{"formula": "zinc-blende BP", "sg": "F-43m", "case": "Ag on B's site, with the pure elements as reservoirs", "xc": "HSE06 hybrid DFT", "remark": "not checked against measurements", "ΔH_f (E_F = E_VBM + E_g/2) [eV]": 5.87, "defect charge state q (E_F at midgap) [e]": 0.00, "formation energy in the +1 charge state with the Fermi level at the valence band maximum [eV]": 5.33, "formation energy in the 0 charge state with the Fermi level at the valence band maximum [eV]": 5.87, "formation energy in the -1 charge state with the Fermi level at the valence band maximum [eV]": 6.93}
{"formula": "amorphous In-Ga mixed oxide with a molar In-to-Ga ratio of 1:1", "case": "O atom (bonded to 2 In and 1 Ga; 3.31 Å from the defect) at interstitial H (charge -1; as a hydroxyl; nearest metals Ga at 2.5 Å, In at 2.5 Å, In at 2.7 Å, In at 2.7 Å and In at 2.8 Å)", "xc": "HSE06 on r2SCAN geometries", "remark": "such values missed their lab check; a learned potential made the glass; it may ionize in a larger cell; metals trap two of the electrons, and in HSE06 such forms are almost never as stable as charge +1; includes a lasting rearrangement of the glass", "NQCC C_Q for ¹⁷O [MHz]": 5.64}
{"formula": "amorphous oxide with a metal composition of In:Ga:Zn = 3:1:1", "case": "O atom (bonded to 2 In and 1 Ga; to 3 In and 1 Ga without the defect; 2.31 Å from the defect) at an O vacancy (charge +2; the missing O was bonded to 2 In and 1 Ga; nearest metals Ga at 2.1 Å, In at 2.2 Å, In at 2.3 Å, In at 3.2 Å and Zn at 3.3 Å)", "xc": "r2SCAN meta-GGA", "remark": "such values missed their lab check; a learned potential made the glass; includes a lasting rearrangement of the glass", "NQCC C_Q for ¹⁷O [MHz]": 4.80, "electric-field-gradient (EFG) asymmetry η": 0.34}
{"formula": "non-crystalline Ga₂O₃", "case": "Ga atom (with a share of the trapped electrons; neighbours O at 1.87, 1.89 and 1.89 Å; nearest metal Ga at 2.41 Å; 3.21 Å from the defect) at interstitial H (charge -1; as a hydroxyl; nearest metals Ga at 2.4 Å, Ga at 2.6 Å, Ga at 2.6 Å, Ga at 2.7 Å and Ga at 2.8 Å)", "xc": "r2SCAN meta-GGA", "remark": "a learned potential made the glass; metals trap two of the electrons; includes a lasting rearrangement of the glass", "defect-induced increase in the s-electron population of the atom's sphere": 0.09}
{"formula": "amorphous In-Zn mixed oxide with a molar In-to-Zn ratio of 1:5", "case": "O atom (bonded to 1 In and 3 Zn; 2.85 Å from the defect) at interstitial H (charge -1; as H on metal; nearest metals Zn at 1.6 Å, Zn at 1.7 Å, Zn at 2.9 Å, Zn at 3.2 Å and Zn at 3.2 Å)", "xc": "HSE06 on r2SCAN geometries", "remark": "such values missed their lab check; a learned potential made the glass; usually not the lowest form at this charge; includes a lasting rearrangement of the glass", "NQCC C_Q for ¹⁷O [MHz]": -2.23}
{"formula": "reaction CoCp(CO)2* → Co(CO)2* + (Cp)* on Si-terminated CoSi2(111) precovered with 6.1 Co per nm²", "case": "A = 1.49 nm²", "xc": "optB88-vdW//rev-vdW-DF2", "remark": "the same calculation in rev-vdW-DF2 missed its lab check on clean surfaces' barriers; an adsorbed state may be short-lived; it may split as it lands; DFT didn't follow the whole path", "activation barrier relative to the adsorbed reactant [eV]": 0.88}
{"formula": "bare C54-TiSi2(001)", "case": "Zr atom (bonded to 3 N and 5 C, and to Si of the surface) of intact adsorbed ZrCp(NMe2)3, coverage 0.64 per nm²", "xc": "r2SCAN ΔSCF on r2SCAN+rVV10 geometries", "remark": "not checked against measurements; the thin slab distorts; the surface is metastable, as it has a lower form; at best metastable, as a reacted form is lower; less sure for a transition metal in a compound", "core-level Zr 3d5/2 binding-energy shift (relative to Zr bonded to 3 N and 5 C in gaseous ZrCp(NMe2)3, after adding the adsorbate-free surface's work function) [eV]": -0.64, "initial-state part of the Zr 3d5/2 shift (relative to Zr bonded to 3 N and 5 C in gaseous ZrCp(NMe2)3, after adding the adsorbate-free surface's work function) [eV]": 2.28, "final-state (screening) part of the Zr 3d5/2 shift (relative to Zr bonded to 3 N and 5 C in gaseous ZrCp(NMe2)3, after adding the adsorbate-free surface's work function) [eV]": -2.92}
{"formula": "extra Sc atom in amorphous sp²-bonded BN", "case": "averaged over the lowest-energy site in each cell", "xc": "r2SCAN meta-GGA", "remark": "not checked against measurements; the glass is a bond-switching model; the guest binds to a flaw of the glass in some cells; an electronic state is unsure; charge or spin leaves the guest in some cells; inside a band", "(+2/+1) defect level above the top of the valence band [eV]": -0.02}
{"formula": "gaseous PdCl2", "case": "name: palladium dichloride", "xc": "G0W0@ωB97X-D3(BJ)//ωB97X-D3(BJ)", "remark": "not checked against measurements", "negative of the energy of occupied level 13 relative to vacuum, counted from the highest, degenerate levels grouped [eV]": 13.7, "negative of the energy of occupied level 14 relative to vacuum, counted from the highest, degenerate levels grouped [eV]": 14.3, "negative of the energy of occupied level 15 relative to vacuum, counted from the highest, degenerate levels grouped [eV]": 14.5, "negative of the energy of occupied level 16 relative to vacuum, counted from the highest, degenerate levels grouped [eV]": 14.6, "negative of the energy of occupied level 17 relative to vacuum, counted from the highest, degenerate levels grouped [eV]": 15.6, "negative of the energy of occupied level 18 relative to vacuum, counted from the highest, degenerate levels grouped [eV]": 24.6}
{"formula": "hexagonal lanthanum(III) oxide", "sg": "P-3m1, No. 164", "case": "Ni on the La site (Ni_{La}), net magnetization 2 μB (q = -1), 1 μB (q = -2), metastable geometry for q = -2", "xc": "HSE06 hybrid DFT", "remark": "it has rearranged away from the named sites; one vibration describes it poorly; the host also self-traps holes; such barriers missed their lab check, and real ones can be far lower", "activation barrier for capture of a hole at charge -2, Marcus model [eV]": 0.70}
{"formula": "surface reaction AlH(CH₃)₂(ads) → AlH(CH₃)(ads) + CH₃(ads) on Al/Sc-terminated Al₃Sc(111) with preadsorbed Sc at a coverage of 10.3 nm⁻²", "case": "A = 1.16 nm²", "xc": "harmonic transition-state theory on RPBE//rev-vdW-DF2", "remark": "the program warned about an electronic state; it may split as it lands; further bonds break past the saddle", "log10 k_fwd (s⁻¹) at 200 °C": 10.0, "log10 k_fwd (s⁻¹) at 300 °C": 10.6, "log10 k_fwd (s⁻¹) at 400 °C": 11.0}
{"formula": "RhF₃* dissociation to RhF₂* and F* on the Al/Rh-terminated RhAl(110) surface at a preadsorbed Cl coverage of 3.0 nm⁻²", "case": "A = 1.01 nm²", "xc": "optB88-vdW//rev-vdW-DF2", "remark": "the same calculation in rev-vdW-DF2 missed its lab check on clean surfaces' barriers; the saddle has no imaginary mode on a rigid slab; the saddle is mainly another motion than the bond's breaking; further bonds break past the saddle", "activation barrier relative to the adsorbed reactant [eV]": 0.38, "reverse barrier height, E_b,rev, from products at infinite separation on the surface [eV]": 0.66}
{"formula": "freestanding Hf₀.₅Zr₀.₅O₂ membrane with (101) faces and 4 cation layers, derived from the polar oIII polymorph (Pca2_1)", "case": "polarization along the c axis, alternating Hf/Zr layers, OH⁻ added to the positive side and H⁺ to the negative side, 1 of each per 37 Å² surface cell", "xc": "HSE06 on r2SCAN+rVV10 geometries", "remark": "not checked against measurements; the bare film is only metastable", "ΔE_rxn per pair of charges added to the faces (clean-slab reference, H₂O consumed, exothermic if negative) [eV]": -2.464}
{"formula": "α-cristobalite SiO₂(101) surface with 4.9 single silanol groups per nm²", "case": "band of the bend of OH bonded to Si (the higher in wavenumber of 2 such; one mode per cell) at the reacting site after the step O-H* + Hf(OMe)4 → O-Hf(OMe)3* + MeOH, simulation cell of 1.6 nm²", "xc": "rev-vdW-DF2", "remark": "not checked against measurements; the product may have lower forms", "infrared intensity per cell for polarization perpendicular to the surface [km/mol]": 1.0}
{"formula": "sublimation Mg4(OiPr)4(Me)4(s) → Mg4(OiPr)4(Me)4(g)", "case": "molecular crystal, sp. gr. P2/c, Z(primitive) = 2", "xc": "rev-vdW-DF2", "remark": "this method missed its lab check on differences between like compounds; this functional's sublimation energies depend on the pseudopotentials", "static energy of sublimation ΔE_sub, phonons and molecular vibrations excluded [kJ mol⁻¹]": 138.1, "solid-to-gas enthalpy change at 298 K [kJ mol⁻¹]": 135.6, "cohesive energy of the crystal relative to unrelaxed molecules [kJ mol⁻¹]": 147.2, "monomer relaxation energy E(optimized) − E(crystal geometry) [kJ mol⁻¹]": -9.1}
{"formula": "SiH₃CH₃_ad → CH₃_ad + SiH₃_ad on NiSi(010) (Ni/Si-term., b < a < c)", "xc": "harmonic transition-state theory on optB88-vdW//rev-vdW-DF2", "remark": "the same calculation in rev-vdW-DF2 missed its lab check on barriers; a pose with a barely broken bond is lower", "log10 k_b (s⁻¹ per site, unit coverages) at 300 °C": -0.7}
{"formula": "Ru(0001)-(1×1)-H with H in all fcc hollows", "case": "C atom (in C12H31MoN4, which has no bond to the surface; bonded to N and 3 C; one of 2 alike) of reacted Mo(NtBu)2(NMe2)2 (turned into C12H31MoN4 (with H from the slab, with no bond to the surface)), adsorbed at an areal density of 0.63/nm²", "xc": "RPBE ΔSCF on r2SCAN+rVV10 geometries", "remark": "not checked against measurements; other products may be lower; the hole is probably overscreened in this small cell; a charge-transfer final state, so the main line may lie higher", "core-level C 1s binding-energy shift (relative to C bonded to N and 3 C in gaseous Mo(NtBu)2(NMe2)2, after adding the adsorbate-free surface's work function) [eV]": 0.66}
{"formula": "amorphous In-Zn mixed oxide with a molar In-to-Zn ratio of 1:2", "case": "Zn atom (bonded to 4 O at 1.91 to 2.22 Å), non-defective cell, melt-quench realization 7", "xc": "LAK on r2SCAN geometries", "remark": "such values missed their lab check; a learned potential made the glass", "⁶⁷Zn C_Q [MHz]": 24.5}
{"formula": "P6_3mc GaN with a substitutional Sb_N concentration of 6.1×10²⁰ cm⁻³ (1.39% of N sites)", "case": "periodic dopants in the neutral charge state, lattice vectors of the r2SCAN-relaxed undoped host, spin-orbit effects omitted", "xc": "TASK on r2SCAN geometries", "remark": "not checked against measurements; other states lie between the host-like edges", "calculated energy gap between the highest occupied and lowest unoccupied bands of the doped cell on the k-point mesh [eV]": 2.227}
{"formula": "initially bare rutile GeO2(110), after replacing 5.6 O per nm² by 2 F each", "case": "reaction O(surface) + 2 HF(g) → 2 F(surface) + H2O(g), 1.07 nm² cell", "xc": "RPBE//r2SCAN+rVV10", "remark": "not checked against measurements; sensitive to the slab's thickness", "average reaction energy from zero to this coverage [eV]": -0.58, "mean ΔE_rxn from 3.7 nm⁻² up to this coverage [eV]": -0.21}
{"formula": "amorphous In-Zn oxide (In:Zn = 1:3)", "case": "O atom (of a hydroxyl; neighbours Zn at 1.97 Å (which has 4 O), Zn at 2.07 Å (4 O), In at 2.27 Å (5 O); H at 0.969 Å; 0.97 Å from the defect) at interstitial H (charge +1; as a hydroxyl; nearest metals Zn at 2.4 Å, Zn at 2.5 Å, Zn at 2.7 Å, In at 2.8 Å and Zn at 3.0 Å)", "xc": "r2SCAN with half a core hole", "remark": "such values missed their lab check; a learned potential made the glass", "O K-edge XANES onset shift (same atom, with defect minus without) [eV]": 2.39, "O K-edge absorption centroid shift relative to the same atom without the defect [eV]": 1.56}
{"formula": "V_O with added F near the a-HfO₂/a-Al₂O₃ interface", "case": "5.0 angstroms inside the Al₂O₃ (amorphous) from interface 1", "xc": "r2SCAN meta-GGA", "remark": "one site in one model; not checked against measurements", "binding energy of F relative to a free F atom (positive if bound), Fermi level at the CBM of amorphous HfO₂ [eV]": 5.19}
{"formula": "clean (111) surface of rhodium", "case": "C atom (in CH2O; bonded to 2 H and O, and to Rh of the surface) of the adsorbed product of the step OMe* → H2C=O* + H* (earlier: OMe is adsorbed alone), adsorbed at an areal density of 1.01/nm²", "xc": "r2SCAN ΔSCF on r2SCAN+rVV10 geometries", "remark": "the product may have lower forms", "C 1s binding energy (referenced to the Fermi level, calibrated to one measured line) [eV]": 284.43}
{"formula": "the aqueous cleavage of the Si-Si bond of Si(OH)3-Si(GeH3)3 (a cluster model of SiGe) by HF", "case": "3 further explicit waters, etchant at 1 mol/L, associative path", "xc": "ωB97M-V/C-PCM//B3LYP-D4", "remark": "this method missed its lab check; the change with temperature is unreliable", "log10 of the Eyring rate constant per bond (s⁻¹) at 80 °C and 1 M etchant": 1.2}
{"formula": "amorphous Ga-Zn mixed oxide with a molar Ga-to-Zn ratio of 1:1", "case": "Ga atom (bonded to 4 O; 3.52 Å from the defect) at an O vacancy (charge +2; the missing O was bonded to 2 Ga and 1 Zn; nearest metals Zn at 2.5 Å, Ga at 2.9 Å, Ga at 2.9 Å, Zn at 2.9 Å and Ga at 3.1 Å)", "xc": "r2SCAN meta-GGA", "remark": "such values missed their lab check; a learned potential made the glass; includes a lasting rearrangement of the glass", "⁷¹Ga quadrupolar coupling constant C_Q [MHz]": 23.8, "electric-field-gradient (EFG) asymmetry η": 0.39}
{"formula": "isolated Al adatom at a close-packed step edge of Nb(110)", "xc": "transition-state theory on PBEsol", "remark": "the same calculation in r2SCAN+rVV10 missed its lab check on barriers", "rate constant k(25 °C) per path for descent of the step by hopping [s⁻¹]": 0.0017, "rate constant k(100 °C) per path for descent of the step by hopping [s⁻¹]": 2.2, "rate constant k(250 °C) per path for descent of the step by hopping [s⁻¹]": 7700, "rate constant k(400 °C) per path for descent of the step by hopping [s⁻¹]": 710000}
{"formula": "aqueous conversion of [Hf(C4H3O6)(H2O)5]⁺ (dodecahedral, singlet, ligand bound by 1 alcohol O and 2 carboxyl O, protonated at alcohol O) to [Hf(C4H4O6)(OH)(H2O)4]⁺ (pentagonal bipyramidal, singlet, ligand bound by 1 alcohol O and 1 carboxyl O, protonated at alcohol O and carboxyl O)", "case": "balanced by liquid water; ligand, in any protonation state: L-tartrate", "xc": "r2SCAN-D4/SMD//B3LYP-D4 with no outer waters", "remark": "not checked against measurements", "standard Gibbs free energy change at 25 °C [kJ mol⁻¹]": 4.5}
{"formula": "gaseous AlMe2(OSiMe3)", "case": "name: dimethyl(trimethylsiloxo)aluminium", "xc": "binary-encounter-Bethe (BEB) theory on G0W0 levels//ωB97X-D3(BJ)", "remark": "not checked against measurements", "total ionization cross section at an incident electron energy of 70 eV [Å²]": 24.2, "total ionization cross section at an incident electron energy of 100 eV [Å²]": 23.2, "total ionization cross section at an incident electron energy of 200 eV [Å²]": 18.1, "total ionization cross section at an incident electron energy of 500 eV [Å²]": 10.4, "total ionization cross section at an incident electron energy of 1000 eV [Å²]": 6.29}
{"formula": "amorphous oxide with a metal composition of In:Ga:Zn = 1:4:1", "case": "O atom (bonded to 2 Ga; 2.85 Å from the defect) at an O vacancy holding one H (charge -1; as H on metal; the missing O was bonded to 3 Ga; nearest metals Ga at 1.7 Å, Ga at 1.7 Å, Ga at 1.7 Å, Ga at 3.5 Å and Ga at 3.7 Å)", "xc": "r2SCAN meta-GGA", "remark": "not checked against measurements; a learned potential made the glass; metals trap two of the electrons, and in HSE06 such forms are almost never as stable as charge +1; without the cell's charged background, about 0.2 eV higher per unit of positive charge; with the core hole its sign may differ", "initial-state O 1s binding energy relative to the average for oxygen in the defect-free film [eV]": -0.81, "initial-state O 1s core-level binding energy shift relative to the same atom in the defect-free structure [eV]": -0.69}
{"formula": "Mo diffusion along the coincidence interface of Ru(0001) with O-terminated α-quartz SiO2(0001)", "case": "near-coincidence 13:4 cell, rotated through 13.9°, SiO₂ layer under -0.9% and -0.9% in-plane strain", "xc": "r2SCAN meta-GGA", "remark": "this method missed its lab check; an idealized interface; a lower path may exist", "activation energy for migration of the Mo–vacancy pair on Ru sites along [2-1-10] [eV]": 2.83, "activation energy for migration of the Mo–vacancy pair on Ru sites along [01-10] [eV]": 2.83}
{"formula": "BN (boron nitride)", "sg": "F-43m, No. 216", "case": "Mg on the B site (Mg_{B}), total magnetic moment 2 μB for q = +1 and 1 μB for q = 0", "xc": "DD-r2SCAN", "remark": "from an extrapolated curve; such values missed their lab check", "reorganization energy in charge state +1, from the optimized geometry of charge state 0 [eV]": 0.37, "HR factor, q = +1, starting at the q = 0 geometry": 3.4}
{"formula": "amorphous HfO2 with 6.7 OH per nm²", "case": "reaction O-H* + AlMe2Cl → O-AlMeCl* + CH4 (first ligand exchange), 1.19 nm² cell", "xc": "transition-state theory on HSE06-D3(BJ)//r2SCAN+rVV10", "remark": "r2SCAN+rVV10 missed its lab check on barriers; one patch of a glass that a learned potential made; other bonds change too", "log10 of the first-order rate constant in s⁻¹ for barrier crossing from the adsorbed state at 100 °C": 4.1, "log10 of the first-order rate constant in s⁻¹ for barrier crossing from the adsorbed state at 200 °C": 5.9, "log10 of the first-order rate constant in s⁻¹ for barrier crossing from the adsorbed state at 300 °C": 7.1, "log10 of the first-order rate constant in s⁻¹ for barrier crossing from the adsorbed state at 400 °C": 7.9}